According to PBE, Cd2SeTe (P3m1) (remark: doubtful: the gap is so narrow that the bands may be crossed or inverted) has a computed energy gap of 0.1 eV.
According to PBEsol, a 2D sheet of ordered MoSe0.5S1.5 (uniaxial ε = -1.6% along the shortest lattice translation) has a computed energy gap of 1.8 eV.